Calculated properties

Task: estimate the TASK result for interstitial H near the interface between nitrided SiO₂ and the polar faces of 4H-SiC (0.3 Å into the a-SiO₂ film from interface 2 (C-polar 4H-SiC(0001̄) in contact with nitrided SiO₂), 1-fold N-coordinated at charge +1, 1-fold C-coordinated at charge -1) (remark: one site in one model; includes a wider rearrangement of the stack; its rebonding leaves an atom further out short of a bond; the same calculation in HSE06 missed its lab check).
Answer: transition level above valence band of 4H-SiC (+1/-1) 1.01 eV